With PET-MAD-S 1.6+D3(BJ) (machine-learned potential), we obtain for orthorhombic Rb2Li2ZrSe4 (rubidium lithium zirconium selenide) in C222 a formation enthalpy of -1.5 eV/atom.
With MACE-MPA-0 (machine-learned potential), we obtain for trigonal HfWNbC3 (hafnium tungsten niobium carbide) in P3m1 a mean atomic volume of 11 Å^3/atom.